Ga2Na2Te3S (C2, no. 5) was studied in r2SCAN+rVV10, where its n(Ga 4s) per atom summed over filled states equals 1.1, its normalized first moment of the occupied Ga 4s projected density of states about the VBM equals -6.93 eV, its n(Ga 4p) per atom summed over filled states equals 1.9, its n(Te 5s) per atom summed over filled states equals 1.7, its normalized first moment of the occupied Te 5s projected density of states about the VBM equals -10.43 eV and its n(Te 5p) per atom summed over filled states equals 4.5.
Within r2SCAN+rVV10, K2MnSnTe4 (potassium manganese tin telluride) (I-42m, no. 121) is found to have a n(K 3p) per atom summed over filled states of 6.0, a normalized first moment of the occupied K 3p projected density of states about the VBM of -13.87 eV, a n(Mn 3d) per atom summed over filled states of 5.4, a normalized first moment of the occupied Mn 3d projected density of states about the VBM of -2.83 eV, a n(Sn 5s) per atom summed over filled states of 1.4 and a normalized first moment of the occupied Sn 5s projected density of states about the VBM of -7.64 eV.
Zr5Sb (zirconium antimonide) (Cmmm, no. 65) was studied in r2SCAN meta-GGA, where its n(Zr 4d) per atom summed over filled states equals 3.1, its mean energy of the filled zirconium 4d states measured from the Fermi level equals -1.48 eV, its n(Sb 5s) per atom summed over filled states equals 1.5, its mean energy of the filled antimony 5s states measured from the Fermi level equals -10.40 eV, its n(Sb 5p) per atom summed over filled states equals 3.7 and its mean energy of the filled antimony 5p states measured from the Fermi level equals -3.88 eV.
Within r2SCAN+rVV10, NaSbBr2Cl4 (P42/m, no. 84) is found to have a n(Sb 5s) per atom summed over filled states of 1.3, a normalized first moment of the occupied Sb 5s projected density of states about the VBM of -9.98 eV, a n(Sb 5p) per atom summed over filled states of 2.2, a n(Br 4p) per atom summed over filled states of 5.3, a normalized first moment of the occupied Br 4p projected density of states about the VBM of -1.06 eV and a n(Cl 3p) per atom summed over filled states of 5.4.
Within r2SCAN+rVV10, GaCuICl3 (P1, no. 1) is found to have a n(Cu 3d) per atom summed over filled states of 9.8, a normalized first moment of the occupied Cu 3d projected density of states about the VBM of -0.53 eV, a n(Ga 4s) per atom summed over filled states of 0.9, a normalized first moment of the occupied Ga 4s projected density of states about the VBM of -9.00 eV, a n(Ga 4p) per atom summed over filled states of 1.6 and a n(I 5p) per atom summed over filled states of 5.2.
Within r2SCAN meta-GGA, CuAu8Ge2 (copper gold germanide) (C2/m, no. 12) is found to have a n(Ge 4p) per atom summed over filled states of 2.9 and a mean energy of the filled germanium 4p states measured from the Fermi level of -4.33 eV.
intermetallic Mg3Ga (P63/mmc, no. 194) was studied in r2SCAN meta-GGA, where its n(Ga 4s) per atom summed over filled states equals 1.7, its mean energy of the filled gallium 4s states measured from the Fermi level equals -6.23 eV, its n(Ga 4p) per atom summed over filled states equals 3.6 and its mean energy of the filled gallium 4p states measured from the Fermi level equals -2.62 eV.
La4Ni2InB6 (R-3m) was studied in r2SCAN meta-GGA, where its n(In 5s) per atom summed over filled states equals 1.2, its mean energy of the filled indium 5s states measured from the Fermi level equals -5.33 eV, its n(In 5p) per atom summed over filled states equals 2.3, its mean energy of the filled indium 5p states measured from the Fermi level equals -1.37 eV, its n(B 2p) per atom summed over filled states equals 2.4 and its mean energy of the filled boron 2p states measured from the Fermi level equals -4.58 eV.
Within r2SCAN meta-GGA, intermetallic ScTiGa2 (P4/mmm, no. 123) is found to have a n(Sc 3d) per atom summed over filled states of 2.0, a mean energy of the filled scandium 3d states measured from the Fermi level of -1.76 eV, a n(Ti 3d) per atom summed over filled states of 2.9, a mean energy of the filled titanium 3d states measured from the Fermi level of -1.45 eV, a n(Ga 4s) per atom summed over filled states of 1.1 and a mean energy of the filled gallium 4s states measured from the Fermi level of -6.76 eV.
Within r2SCAN+rVV10, LiYPaSe4 (lithium yttrium protactinium selenide) (Imma, no. 74) is found to have a n(Y 4d) per atom summed over filled states of 1.7, a n(Pa 6d) per atom summed over filled states of 2.4, a n(Pa 5f) per atom summed over filled states of 1.8, a normalized first moment of the occupied Pa 5f projected density of states about the VBM of -1.01 eV, a n(Se 4p) per atom summed over filled states of 4.6 and a normalized first moment of the occupied Se 4p projected density of states about the VBM of -3.05 eV.
Within r2SCAN meta-GGA, Sr2Ni3Si2 (strontium nickel silicide) (Pmma, no. 51) is found to have a n(Ni 3d) per atom summed over filled states of 9.0, a mean energy of the filled nickel 3d states measured from the Fermi level of -1.95 eV, a n(Si 3p) per atom summed over filled states of 3.6 and a mean energy of the filled silicon 3p states measured from the Fermi level of -2.95 eV.
Li3GdB2O6 (P21/c, no. 14) was studied in r2SCAN meta-GGA, where its n(Gd 5d) per atom summed over filled states equals 1.2, its normalized first moment of the occupied Gd 5d projected density of states about the VBM equals -2.88 eV, its n(Gd 4f) per atom summed over filled states equals 7.1, its normalized first moment of the occupied Gd 4f projected density of states about the VBM equals -2.25 eV, its n(B 2p) per atom summed over filled states equals 1.0 and its normalized first moment of the occupied B 2p projected density of states about the VBM equals -4.11 eV.
Within r2SCAN meta-GGA, intermetallic Pd6In2Bi (P-62m, no. 189) is found to have a n(Pd 4d) per atom summed over filled states of 9.4, a mean energy of the filled palladium 4d states measured from the Fermi level of -2.59 eV, a n(In 5s) per atom summed over filled states of 1.1, a mean energy of the filled indium 5s states measured from the Fermi level of -6.05 eV, a n(In 5p) per atom summed over filled states of 2.0 and a mean energy of the filled indium 5p states measured from the Fermi level of -3.29 eV.
Within r2SCAN+rVV10, C17H12BrN3O6 (P-1, no. 2) is found to have a n(C 2p) per atom summed over filled states of 2.7, a normalized first moment of the occupied C 2p projected density of states about the VBM of -4.95 eV, a n(H 1s) per atom summed over filled states of 0.6, a normalized first moment of the occupied H 1s projected density of states about the VBM of -5.61 eV, a n(O 2p) per atom summed over filled states of 4.3 and a normalized first moment of the occupied O 2p projected density of states about the VBM of -4.12 eV.
Within r2SCAN meta-GGA, intermetallic La2Rh3Cu7 (P2/m, no. 10) is found to have a n(La 5d) per atom summed over filled states of 2.2, a mean energy of the filled lanthanum 5d states measured from the Fermi level of -2.92 eV, a n(La 4f) per atom summed over filled states of 0.2, a mean energy of the filled lanthanum 4f states measured from the Fermi level of -2.02 eV, a n(Rh 4d) per atom summed over filled states of 8.5 and a mean energy of the filled rhodium 4d states measured from the Fermi level of -2.15 eV.
rock-salt thallium iodide was studied in r2SCAN+rVV10, where its n(Tl 6s) per atom summed over filled states equals 2.0, its normalized first moment of the occupied Tl 6s projected density of states about the VBM equals -4.25 eV, its n(Tl 6p) per atom summed over filled states equals 0.9, its n(I 5p) per atom summed over filled states equals 5.2 and its normalized first moment of the occupied I 5p projected density of states about the VBM equals -1.75 eV.